Computed values

amorphous SiO2 with 2.1 OSiMe3 and 2.1 OH per nm², surface C atom (bonded to 3 H and Si; 0.3 Å below the surface's top heavy atom; one of 9 alike); PBEsol ΔSCF on r2SCAN+rVV10 geometries (remark: its lab check passed, but had no case like this; one small patch, and a learned potential made the glass; the surface is metastable, as it has a lower form); binding energy Eb of the carbon 1s level with respect to the vacuum level on a scale anchored to one measured peak 289.13 eV
MoH2/Mo(110) adsorption system; r2SCAN+rVV10//rev-vdW-DF2 (remark: the same calculation in rev-vdW-DF2 missed its lab check); formation energy relative to Mo(s) and H2(g) -0.21 eV
low-density amorphous InGaZnO4 (5.53 g/cm³), Zn atom (bonded to 5 O; to 4 O without the defect; 3.93 Å from the defect) at interstitial H (charge +1; as a hydroxyl; nearest metals Zn at 2.5 Å, In at 2.6 Å, In at 2.6 Å, In at 2.7 Å and Ga at 2.9 Å); r²SCAN (remark: such values missed their lab check; a learned potential made the glass); electric quadrupole interaction constant C_Q(⁶⁷Zn) -22.9 MHz; quadrupolar asymmetry parameter ηQ 0.34
silicon-rich amorphous SiN:H network in which H makes up 13% of the atoms (Si52N56H16 cell), reaction Si-Si + HF → Si-F + H-Si of one molecule with one Si-Si bond, at one 2.56 Å bond picked for a low transition state, with the attacked Si bonded to 1 H, 2 N and 1 Si, and the leaving Si to 1 N and 3 Si at angles of 89°, 118° and 126° to the bond, before the molecule comes; r2SCAN+rVV10 (remark: the glass is a bond-switching model); q_Bader(attacked Si) 2.15 e; Bader charge on the leaving Si atom 0.91 e
amorphous indium gallium zinc oxide with an atomic ratio of In:Ga:Zn = 2:3:1, O atom (bonded to 2 In and 2 Zn; 3.77 Å from the defect) at an O vacancy holding two H (charge +2; as one H on metal and a hydroxyl; the missing O was bonded to 2 In, 1 Ga and 1 Zn; nearest metals Ga at 1.8 Å, In at 2.2 Å, Zn at 2.5 Å, In at 2.5 Å and In at 3.6 Å); LAK on r2SCAN geometries (remark: such values missed their lab check; a learned potential made the glass); ¹⁷O C_Q -1.32 MHz
bare Cu(111) versus β-Si3N4(0001) with 6.0 OH and 6.0 NH per nm², initial uptake of HfCl4 after the inhibitor acetic acid (100 Pa; a full layer wherever it stays), precursor supplied at 10 Pa; transition-state theory on optB88-vdW//r2SCAN+rVV10 (no better than guessing on published processes) (remark: r2SCAN+rVV10 missed its lab check on sticking probabilities; first steps on ideal surfaces, not a film's selectivity; the limits are for a further step that takes 1 s or no time; the slab has a lower form; this approach missed its lab check on selectivity; uptake on Cu(111) is rough; uptake on hydroxylated Si3N4 may be too low); lower limit of log10 of the uptake rate on Cu(111) over that on hydroxylated Si3N4 at 150 °C 0.0; lower limit of log10 of the uptake rate on Cu(111) over that on hydroxylated Si3N4 at 250 °C -0.1; lower limit of log10 of the uptake rate on Cu(111) over that on hydroxylated Si3N4 at 350 °C 4.3; upper limit of log10(uptake rate on Cu(111) / uptake rate on hydroxylated Si3N4) at 150 °C 6.5; upper limit of log10(uptake rate on Cu(111) / uptake rate on hydroxylated Si3N4) at 250 °C 6.2; upper limit of log10(uptake rate on Cu(111) / uptake rate on hydroxylated Si3N4) at 350 °C 6.0
O segregated to the coincidence interface between Rh(111) and TiN(001), 1.00 nm² of interface per solute atom, surface cell ratio 16:11, relative rotation 4.3°, residual TiN strain 2.4% / -0.8%; RPBE (remark: not checked against measurements; an idealized interface, with no sites tried inside the TiN); solute trapping energy at the most stable trap site relative to an interstitial site in bulk Rh, negative if trapped -1.96 eV
4H-silicon carbide, As-vacancy pair (As_Si–V_C), hexagonal-site C plus hexagonal-site Si, spin moment 0 μB at q = +1, 1 μB at q = 0; HISS (remark: such values missed their lab check); E(q = +1, Req of q = 0) − E(q = +1, Req of q = +1) 0.60 eV; S (q = +1, from the q = 0 geometry) 15; effective harmonic phonon energy of the q = +1 potential energy curve in the +1/0 configuration coordinate diagram 35 meV; E(q = 0, Req of q = +1) − E(q = 0, Req of q = 0) 0.66 eV; S (q = 0, from the q = +1 geometry) 15; effective harmonic phonon energy of the q = 0 potential energy curve in the +1/0 configuration coordinate diagram 38 meV
S-site-doped 2H-WS2 (P63/mmc) with an atomic ratio Br/(S + Br) of 1.56% (5.7×10²⁰ cm⁻³), layered bulk, neutral dopants in a periodic supercell, undoped r2SCAN+rVV10 lattice parameters, without SOC; TASK on r2SCAN+rVV10 geometries (remark: not checked against measurements; its carriers are neither clearly free nor bound); total spin moment per impurity 0.90 μ_B; local magnetization on Br 0.04 μ_B; magnetic moment μNN on the neighbors of Br 0.60 μ_B
TiN(100) (clean surface), reaction Et2S2 → C2H5S* + C2H5S* (Et2S2 = diethyl disulfide), 10 Pa gas pressure, 1.16 nm² cell; transition-state theory on r2SCAN+rVV10 (remark: this method missed its lab check on sticking probabilities; an upper limit; no saddle was found); log10 of net reaction events per site per second at 150 °C, disregarding competing reactions 4.4; log10 of net reaction events per site per second at 250 °C, disregarding competing reactions 4.3; log10 of net reaction events per site per second at 350 °C, disregarding competing reactions 4.3; log10 of net reaction events per site per second at 450 °C, disregarding competing reactions 4.2
gaseous HfCl(NH3), name: amminechlorohafnium; PBE0-D3(BJ)//ωB97X-D3(BJ) (remark: not checked against measurements; a ground state's spin is unsure; more diffuse functions might bind the anion more); EA_adiab 0.28 eV; vertical detachment energy (VDE) of the anion 0.28 eV
Ru(dmbd)(CO)3 adsorbed on Al-terminated RuAl(100) precovered with 14.9 Al per nm², 1.61 nm² cell, dmbd: 2,3-dimethylbutadiene; RPBE//rev-vdW-DF2 (remark: the same calculation in rev-vdW-DF2 missed its lab check on clean surfaces; an adsorbed state may be short-lived; the layer is metastable); E_ads (negative if bound) 1.26 eV; ΔE_ads relative to the clean surface (positive = weaker adsorption) 1.01 eV
beta-silicon nitride, interstitial Ag, μ_tot(q = -1) = 0 μB, μ_tot(q = -2) = 1 μB; DD-r2SCAN (remark: one charge is never the lowest (negative U); from an extrapolated curve; such barriers missed their lab check, and real ones can be far lower); classical barrier to electron trapping by the defect in charge state -1, from configuration-coordinate curves 0.41 eV; electron capture barrier from Marcus theory (initial charge state -1) 0.17 eV; hole capture barrier from Marcus theory (initial charge state -2) 1.77 eV
aqueous reaction H3PO4 + In(OH)2(OInF(OH)(H2O))(H2O) → P(O)(OH)2(OInF(OH)(H2O)) + In(OH)3(H2O), 1 M undissociated species in pure water, implicit solvent only; ωB97M-V/SMD//B3LYP-D4 (remark: checked against only a few measurements); G(products) − G(reactants) at 25 °C -7.0 kJ/mol; change in electronic energy on reaction 5.0 kJ/mol
an isolated pair of neutral Y and Pd atoms, lowest electronic state found, relative to the separate atoms; scalar-relativistic CCSD(T) (remark: not checked against measurements); V(r = 0.9 Å) 316.9 eV; V(r = 1 Å) 190.9 eV; V(r = 1.1 Å) 116.8 eV; V(r = 1.2 Å) 72.03 eV; V(r = 1.3 Å) 44.21 eV; V(r = 1.4 Å) 26.48 eV
N2H4 adsorbed on amorphous Al2O3 with 7.2 OH per nm², coverage 0.90 per nm², intact; rev-vdW-DF2//r2SCAN+rVV10 (remark: not checked against measurements; one small patch, and a learned potential made the glass; the surface is metastable, as it has a lower form); adsorption energy E_ads (negative = exothermic) -1.40 eV
C-type scandium oxide, vacancy-H pair (V_Sc–H_i), ground-state structure at each charge state q; HSE (remark: not checked against measurements); P_min (q = 0), lowest principal value of the elastic dipole tensor Pij (P > 0 for expansion) -2.3 eV; intermediate principal elastic dipole component, charge 0 (sign convention: positive = expansive) 8.1 eV; largest principal value of the elastic dipole tensor in charge state 0 (positive for lattice expansion) 11.1 eV
bare Ru(0001) surface, reaction [CH3S]* + Ru(EtCp)2 → EtCp* + [CH3S]Ru(EtCp) (Ru(EtCp)2 = bis(ethylcyclopentadienyl)ruthenium) at a full inhibitor layer of methanethiol (bound by MeSH → CH3S* + ½ H2; 6.3 per nm²), 10 Pa gas pressure, 1.57 nm² cell; transition-state theory on r2SCAN+rVV10 (remark: not checked against measurements; from a constrained structure, not a true saddle; with estimated vibrations); log₁₀ of the Arrhenius prefactor for the surface reaction starting from the adsorbed state, in s⁻¹, at 250 °C 12.8; lg(k/s⁻¹) for the reaction starting from the adsorbed state, 250 °C -29.2
amorphous MoO3 with 4.1 OH per nm² (a model of molybdenum's native oxide), reaction HfCp2Me2 → Hf(C5H5)2Me* + Me* (HfCp2Me2 = bis(cyclopentadienyl)dimethylhafnium), 1.46 nm² cell, gas at 10 Pa; transition-state theory on rev-vdW-DF2//r2SCAN+rVV10 (remark: this method missed its lab check on sticking probabilities; an upper limit; from a constrained structure, not a true saddle; one patch of a glass that a learned potential made; with estimated vibrations); log10 of net reaction events per site per second at 150 °C, disregarding competing reactions -5.1; log10 of net reaction events per site per second at 250 °C, disregarding competing reactions -4.5; log10 of net reaction events per site per second at 350 °C, disregarding competing reactions -4.1; log10 of net reaction events per site per second at 450 °C, disregarding competing reactions -3.9
AlBr3* → AlBr2* + Br* on W(110); harmonic transition-state theory on rev-vdW-DF2 (remark: this method missed its lab check on barriers; a pose with a barely broken bond is lower); log10 kf(200 °C) in s⁻¹ 12.4; log10 kf(300 °C) in s⁻¹ 12.4; log10 kf(400 °C) in s⁻¹ 12.4
gas-phase formation of MoO2(SiH3)I and HI from MoO2I2 and SiH4 by silylation; PW6B95-D3(BJ)//ωB97X-D3(BJ) (remark: not checked against measurements); enthalpy of the singlet transition state relative to the separated reactants at 298 K 150.7 kJ/mol
elementary step AlClF* + * → AlCl* + F* on Al3Ti(110) with Al termination; harmonic transition-state theory on r2SCAN+rVV10//rev-vdW-DF2 (remark: the same calculation in rev-vdW-DF2 missed its lab check on barriers); log10 kf(200 °C) in s⁻¹ 6.0; log10 kf(300 °C) in s⁻¹ 7.2; log10 kf(400 °C) in s⁻¹ 8.1; log10 of the reverse rate coefficient in s⁻¹ per surface site at 300 °C, for unit coverages of the reacting species 11.4
Pt substitutional at the Te site of freestanding single-layer 2H-MoTe2; dielectric-dependent range-separated hybrid r2SCAN; charge state with the lowest formation energy at midgap EF 0.00 e; highest accessible stable charge state q 1 e; most negative stable charge state -1 e
GaN(0001) with three NH2 and one NH3 per four surface Ga atoms (one adsorbate on each), band of the rock of NH3 bonded to Ga (mixed with the rock of NH2 bonded to Ga; wag of NH2 bonded to Ga; the lower in wavenumber of 2 such; 5 modes per cell), computational cell 1.0 nm² in area; rev-vdW-DF2 (remark: not checked against measurements; the slab has an unscreened polarization field); infrared intensity per cell for polarization perpendicular to the surface 9.7 km/mol